{"compound": "zinc-blende InP", "space_group": "F-43m", "method": "DD-RSH-CAM with spin-orbit coupling", "computed excess of the least direct gap over the band gap by DD-RSH-CAM [eV]": 0.00}
{"compound": "Hg2BeTe3", "space_group": "Cmc21", "method": "HSE06+D3", "volume [Å³/atom]": 28.6}
{"compound": "ordered GaSb0.5P0.5", "space_group": "I-42d", "system": "temperature: 900, bands: hse06, carriers: electrons, doping: 19", "method": "AMSET without the carriers' screening of phonons (r²SCAN's bands fitted to HSE06's, with spin-orbit coupling)", "rate at which polar phonons scatter electrons in the pure crystal at 900 K [per ps]": 28.0, "Seebeck coefficient with 10¹⁹ electrons per cm³ at 900 K by AMSET [μV/K]": -455}
{"compound": "Ga2S3 (gallium(III) sulfide)", "space_group": "R-3m", "method": "HSE06 with spin-orbit coupling where it matters, over all directions", "mean electron mass [m_e]": 0.26}
{"compound": "GaP (gallium phosphide)", "system": "temperature: 300", "expt.": "thermal conductivity = 79.5 W/(m K) (298 K)", "method": "hybrid DFT (HSE06)", "lattice thermal conductivity in its best direction at 300 K by the Boltzmann equation in HSE06 [W/(m K)]": 106.84, "mean lattice thermal conductivity with one isotope of each element at 300 K by the Boltzmann equation in HSE06 [W/(m K)]": 118.83, "share of the heat-carrying phonons' scattering that is by four-phonon collisions at 300 K by the Boltzmann equation in HSE06 [%]": 15.1, "free path beyond which half of the heat is carried at 300 K by the Boltzmann equation in HSE06 [nm]": 798.2, "lattice thermal conductivity along a at 300 K by the Boltzmann equation in HSE06 [W/(m K)]": 106.84, "lattice thermal conductivity along b at 300 K by the Boltzmann equation in HSE06 [W/(m K)]": 106.84}
{"compound": "Sm2Gd2Cu2TiO10", "space_group": "P21/c", "method": "r²SCAN+U", "bulk modulus [GPa]": 158}
{"compound": "Mg3As2I12", "space_group": "P-3", "method": "r²SCAN with independent particles and HSE06's gap, at long wavelengths", "long-wave birefringence by independent particles": 0.147, "long-wave refractive index by independent particles": 2.10}
{"compound": "Sr2HfO4", "space_group": "P42/ncm", "method": "DFT (r2SCAN)", "static permittivity": 20.1}